DFT results

| Crystal | Case | Method | Remark | Result |
|---|---|---|---|---|
| gaseous Nb(O)Me | name: methyloxoniobium | B2GP-PLYP-D3(BJ)//ωB97X-D3(BJ) | not checked against measurements | vertical ionization energy 7.26 eV; adiabatic ionization energy 7.24 eV; vertical electron affinity 0.82 eV |
| gaseous Zn(OMe) | name: methoxozinc | PBE0-D3(BJ)//ωB97X-D3(BJ) | not checked against measurements | vertical ionization energy 8.47 eV; vertical electron affinity 1.41 eV; adiabatic electron affinity 1.60 eV; anion vertical detachment energy 1.76 eV |
| gaseous AsI2 | name: arsenic diiodide | B2GP-PLYP-D3(BJ)//ωB97X-D3(BJ) | not checked against measurements | vertical ionization energy 7.95 eV; adiabatic ionization energy 7.97 eV |
| gaseous InMe2Ph | name: dimethyl(phenyl)indium | B2GP-PLYP-D3(BJ)//ωB97X-D3(BJ) | not checked against measurements | vertical ionization energy 8.79 eV; adiabatic ionization energy 8.01 eV; adiabatic electron affinity 0.42 eV; anion vertical detachment energy 1.17 eV |